r²SCAN run on Sr2HfTiO6 (Pmm2, No. 25), +1.5% biaxial strain parallel to (010) finished: effective mass of electrons = 1.79 m_0